First-principles data

Crystal & Method & Remark & Upper limit of log10 k∞ (k∞ in s⁻¹) at 200 °C & Upper limit of log10 k∞ (k∞ in s⁻¹) at 300 °C & Upper limit of log10 k∞ (k∞ in s⁻¹) at 400 °C \\
\hline
gas-phase reaction AsMe2I → AsMe2 + I & a collision-limit estimate on ωB97M(2)//PBE0-D3(BJ) & not checked against measurements & -8.3 & -4.1 & -1.1 \\